First-principles data

HfTaSi<sub>2</sub>C<sub>4</sub> [P3m1] was studied in PBEsol, where its density of states within about 0.2 eV of the Fermi level equals 0.373 states/eV per atom, its shear modulus (Hill average) equals 59.70 GPa, its Young's modulus (Hill average) equals 162.3 GPa, its elastic constant C11 equals 323.9 GPa, its elastic constant C12 equals 111.7 GPa and its elastic constant C13 equals 122.8 GPa.
Ba<sub>2</sub>Ag<sub>2</sub>AsSb [P-6m2] was studied in r2SCAN+D3(BJ)-ATM, where its volume equals 29.4 Å³ per atom.
The neutral nitrogen interstitial in Ag<sub>4</sub>Cu [C2/m] (30-atom cell, Cu-rich growth conditions) was studied in HSE06 (remark: doubtful: it includes the strain energy of another functional's geometry), where its formation energy equals 3.09 eV.
La<sub>2</sub>AgGa<sub>2</sub> [C2/m] was studied in r2SCAN, where its lattice constant a equals 10.98 Å, its lattice constant b equals 4.675 Å and its lattice constant c equals 11.35 Å.